Computed values

* CoPd6Pt (C2/m, No. 12): DFT-r2SCAN EFG tensor eigenvalue Vzz for Co 1.90 ×10²¹ V/m², cobalt electric field gradient (EFG) asymmetry parameter 0.47, magnitude of the Co quadrupole coupling constant 19.3 MHz, frequency of the uppermost Co NQR line 4.05 MHz
* Bi3GeS6 (Cmc2_1, No. 36): r2SCAN+rVV10 EFG tensor eigenvalue Vzz for Ge -3.43 ×10²¹ V/m², germanium electric field gradient (EFG) asymmetry parameter 0.45, magnitude of the Ge quadrupole coupling constant 16.3 MHz, frequency of the uppermost Ge NQR line 2.66 MHz
* NaAgZn2Br6 (C2/c, No. 15): r2SCAN+rVV10 EFG tensor eigenvalue Vzz for Zn -2.78 ×10²¹ V/m², zinc electric field gradient (EFG) asymmetry parameter 0.74, magnitude of the Zn quadrupole coupling constant 8.19 MHz, frequency of the uppermost Zn NQR line 2.26 MHz
* CoRu3 (Pmmn, No. 59): DFT-r2SCAN EFG tensor eigenvalue Vzz for Co -0.74 ×10²¹ V/m², cobalt electric field gradient (EFG) asymmetry parameter 0.11, magnitude of the Co quadrupole coupling constant 7.48 MHz, frequency of the uppermost Co NQR line 1.60 MHz
* La12Ni6Zn (Im-3): DFT-r2SCAN EFG tensor eigenvalue Vzz for La -6.53 ×10²¹ V/m², lanthanum electric field gradient (EFG) asymmetry parameter 0.41, magnitude of the La quadrupole coupling constant 32.5 MHz, frequency of the uppermost La NQR line 6.85 MHz, EFG tensor eigenvalue Vzz for Ni 6.73 ×10²¹ V/m², nickel electric field gradient (EFG) asymmetry parameter 0.49
* BeSiSb2 (I-42d, No. 122): r2SCAN+rVV10 EFG tensor eigenvalue Vzz for Sb -29.1 ×10²¹ V/m², antimony electric field gradient (EFG) asymmetry parameter 0.67, magnitude of the Sb quadrupole coupling constant 381 MHz, frequency of the uppermost Sb NQR line 107 MHz
* Rb4SrU3O12 (Im-3m, No. 229): DFT-r2SCAN EFG tensor eigenvalue Vzz for Rb 3.11 ×10²¹ V/m², rubidium electric field gradient (EFG) asymmetry parameter 0.00, magnitude of the Rb quadrupole coupling constant 10.0 MHz, frequency of the uppermost Rb NQR line 5.02 MHz, EFG tensor eigenvalue Vzz for Sr 0.00 ×10²¹ V/m², EFG tensor eigenvalue Vzz for U 36.1 ×10²¹ V/m²
* Co4Ni (I4/m, No. 87): DFT-r2SCAN EFG tensor eigenvalue Vzz for Co 0.93 ×10²¹ V/m², cobalt electric field gradient (EFG) asymmetry parameter 0.10, magnitude of the Co quadrupole coupling constant 9.45 MHz, frequency of the uppermost Co NQR line 2.02 MHz, EFG tensor eigenvalue Vzz for Ni -0.10 ×10²¹ V/m², nickel electric field gradient (EFG) asymmetry parameter 0.00
* TlCaBiF6 (P-31c, No. 163): DFT-r2SCAN EFG tensor eigenvalue Vzz for Bi 14.2 ×10²¹ V/m², bismuth electric field gradient (EFG) asymmetry parameter 0.00, magnitude of the Bi quadrupole coupling constant 145 MHz, frequency of the uppermost Bi NQR line 24.2 MHz, EFG tensor eigenvalue Vzz for F 4.44 ×10²¹ V/m², fluorine electric field gradient (EFG) asymmetry parameter 0.35
* MgHfN2 (I4_1/amd, No. 141): DFT-r2SCAN EFG tensor eigenvalue Vzz for Mg 1.48 ×10²¹ V/m², magnesium electric field gradient (EFG) asymmetry parameter 0.00, magnitude of the Mg quadrupole coupling constant 7.12 MHz, frequency of the uppermost Mg NQR line 2.14 MHz, EFG tensor eigenvalue Vzz for Hf -6.47 ×10²¹ V/m², hafnium electric field gradient (EFG) asymmetry parameter 0.00
* C18H14ClNO3 (P2_1, No. 4): r2SCAN+rVV10 EFG tensor eigenvalue Vzz for N -7.49 ×10²¹ V/m², nitrogen electric field gradient (EFG) asymmetry parameter 0.11, magnitude of the N quadrupole coupling constant 3.70 MHz, frequency of the uppermost N NQR line 2.88 MHz, EFG tensor eigenvalue Vzz for Cl 35.4 ×10²¹ V/m², chlorine electric field gradient (EFG) asymmetry parameter 0.15
* Na3Ca3InP4 (P6_3mc, No. 186): DFT-r2SCAN EFG tensor eigenvalue Vzz for Na 1.31 ×10²¹ V/m², sodium electric field gradient (EFG) asymmetry parameter 0.93, magnitude of the Na quadrupole coupling constant 3.28 MHz, frequency of the uppermost Na NQR line 1.86 MHz, EFG tensor eigenvalue Vzz for Ca 0.76 ×10²¹ V/m², calcium electric field gradient (EFG) asymmetry parameter 0.60
* Sr2CrPt4Ge3 (P-4m2, No. 115): DFT-r2SCAN EFG tensor eigenvalue Vzz for Sr 1.51 ×10²¹ V/m², strontium electric field gradient (EFG) asymmetry parameter 0.05, magnitude of the Sr quadrupole coupling constant 11.1 MHz, frequency of the uppermost Sr NQR line 1.85 MHz, EFG tensor eigenvalue Vzz for Cr 0.56 ×10²¹ V/m², chromium electric field gradient (EFG) asymmetry parameter 0.00
* Au4InGaBi2 (P2/m, No. 10): DFT-r2SCAN EFG tensor eigenvalue Vzz for In 12.9 ×10²¹ V/m², indium electric field gradient (EFG) asymmetry parameter 0.19, magnitude of the In quadrupole coupling constant 242 MHz, frequency of the uppermost In NQR line 40.2 MHz, EFG tensor eigenvalue Vzz for Ga 7.12 ×10²¹ V/m², gallium electric field gradient (EFG) asymmetry parameter 0.09
* PuSe2IBr (P-1, No. 2): r2SCAN+rVV10 EFG tensor eigenvalue Vzz for I -16.7 ×10²¹ V/m², iodine electric field gradient (EFG) asymmetry parameter 0.64, magnitude of the I quadrupole coupling constant 278 MHz, frequency of the uppermost I NQR line 78.0 MHz, EFG tensor eigenvalue Vzz for Br 8.52 ×10²¹ V/m², bromine electric field gradient (EFG) asymmetry parameter 0.84
* SrRh2SnSb (P4/nmm, No. 129): DFT-r2SCAN EFG tensor eigenvalue Vzz for Sb -18.3 ×10²¹ V/m², antimony electric field gradient (EFG) asymmetry parameter 0.00, magnitude of the Sb quadrupole coupling constant 241 MHz, frequency of the uppermost Sb NQR line 72.3 MHz